DFT results

HSE gives the $\mathrm{Va_{O}}$-$\mathrm{S_{O}}$ complex in zincite (OZn) (charge +1, spin 1/2, about Cs symmetry, nucleus: Zn with 3 O at 1.91 to 1.94 Å, 3.51 Å from the atom with the most spin) (remark: this charge is never the stable one; the isotropic part lacks core polarization) a ⁶⁷Zn A-tensor principal value closest to zero of 11.2 MHz, a middle ⁶⁷Zn A-tensor principal value (ordered by magnitude) of 11.5 MHz and a zinc-67 hyperfine interaction along the principal axis of strongest coupling of 18.6 MHz.